First-principles data

The (010) surface of V3WRu2 in Cmmm (12.7 Å film) was studied in DFT-HSE06, where its average DOS within approximately ±0.2 eV of the Fermi level equals 0.446 states/eV per atom.